When near-surface F migration away from the bulk at Al-terminated θ-CuAl<sub>2</sub>(001) (1.4 F atoms/nm², from its most stable site 2.15 to 5 Å deep to that up to 2.15 Å deep) is calculated with r2SCAN+rVV10 + harmonic transition-state theory on rescaled rev-vdW-DF2 geometries and vibrations (remark: not checked against measurements), the log₁₀ rate constant (s⁻¹) at 200 °C is 5.5, the log₁₀ rate constant (s⁻¹) at 300 °C is 6.8 and the log₁₀ rate constant (s⁻¹) at 400 °C is 7.6.
We ran BEEF-vdW + harmonic transition-state theory on rescaled rev-vdW-DF2 geometries and vibrations on outward diffusion of N at the stepped Mo(321) surface (the most weakly bound atom of an adsorbed layer of 10.8 N atoms/nm² (6 per cell), with the others left on the surface, from its most stable site 2.15 to 4.3 Å deep to that up to 2.15 Å deep) (remark: not checked against measurements; a whole plane shifted sideways, so it may depend on the slab's size) and found that its log₁₀ rate constant (s⁻¹) at 200 °C is 0.0, its log₁₀ rate constant (s⁻¹) at 300 °C is 2.2 and its log₁₀ rate constant (s⁻¹) at 400 °C is 3.8.
We ran r2SCAN+rVV10 + harmonic transition-state theory on rescaled rev-vdW-DF2 geometries and vibrations on outward diffusion of O at the Sc-terminated ScSi(010) surface (axes c < a < b, 1.7 O atoms/nm², from its most stable site up to 2.15 Å deep to that on the surface) (remark: not checked against measurements; run without spin, though it may be magnetic) and found that its log₁₀ rate constant (s⁻¹) at 200 °C is -2.0, its log₁₀ rate constant (s⁻¹) at 300 °C is 0.6 and its log₁₀ rate constant (s⁻¹) at 400 °C is 2.4.
We ran BEEF-vdW + harmonic transition-state theory on rescaled rev-vdW-DF2 geometries and vibrations on silicon in-diffusion at Ir(111) (1.7 Si atoms/nm², from its most stable site on the surface to that 2.15 to 4.3 Å deep) (remark: not checked against measurements; the saddle leads to a state with a displaced host atom) and found that its log₁₀ rate constant (s⁻¹) at 200 °C is -33.2, its log₁₀ rate constant (s⁻¹) at 300 °C is -25.2 and its log₁₀ rate constant (s⁻¹) at 400 °C is -19.7.
When the reaction Zn-O + CH3OH → Zn-OCH3 + H-O of one molecule with one Zn-O bond in a-Zn<sub>2</sub>SiO<sub>4</sub> (at one 1.94 Å bond picked for a low transition state, with the attacked Zn bonded to 4 O, and the leaving O to 1 Si and 2 Zn at angles of 91° and 164° to the bond) is calculated with transition-state theory on r2SCAN+rVV10 (remark: not checked against measurements; a learned potential made the glass; other bonds change too; the search is unsure in glasses with a metal; includes the molecule's move from another atom, where it may react more easily; rough, as the saddle's unstable mode wasn't resolved; the attacked bond doesn't fully break; no tunnelling or back reaction), the lg k at 400 °C (rate constant k in s⁻¹, reactant molecule already beside the bond) is 9.3 and the lg k at 900 °C (rate constant k in s⁻¹, reactant molecule already beside the bond) is 10.6.
When the reaction Mg-O + H2 → Mg-H + H-O of one molecule with one Mg-O bond in a-MgSiO<sub>3</sub> (at one 2.03 Å bond picked as typical, with the attacked Mg bonded to 5 O, and the leaving O to 1 Si and 2 Mg at angles of 121° and 124° to the bond) is calculated with transition-state theory on r2SCAN+rVV10 (remark: not checked against measurements; a learned potential made the glass; other bonds change too; may be several orders of magnitude too high; the search is unsure in glasses with a metal; no tunnelling or back reaction), the lg k at 25 °C (rate constant k in s⁻¹, reactant molecule already beside the bond) is -19.8 and the log10 of the reaction rate per bond in s⁻¹ at 25 °C, in equilibrium with the gas at 1 bar is -33.1.
We ran BEEF-vdW + harmonic transition-state theory on rescaled rev-vdW-DF2 geometries and vibrations on inward diffusion of B on Ni-terminated δ-Ni<sub>2</sub>Si (100) (axes b < a < c, 1.9 B atoms/nm², from its most stable site up to 2.15 Å deep to that 2.15 to 4.3 Å deep) (remark: not checked against measurements; a whole plane shifted sideways, so it may depend on the slab's size) and found that its log₁₀ rate constant (s⁻¹) at 200 °C is -9.1, its log₁₀ rate constant (s⁻¹) at 300 °C is -5.3 and its log₁₀ rate constant (s⁻¹) at 400 °C is -2.6.
We ran BEEF-vdW + harmonic transition-state theory on rescaled rev-vdW-DF2 geometries and vibrations on inward hopping of Cl at the Al termination of Al<sub>3</sub>Ta(110) (1.4 Cl atoms/nm², from its most stable site on the surface to that 2.15 to 5 Å deep) (remark: not checked against measurements; rough, as the saddle is mainly a motion of other atoms; the saddle leads to a state with a displaced host atom) and found that its log₁₀ rate constant (s⁻¹) at 200 °C is -65.7, its log₁₀ rate constant (s⁻¹) at 300 °C is -52.1 and its log₁₀ rate constant (s⁻¹) at 400 °C is -42.6.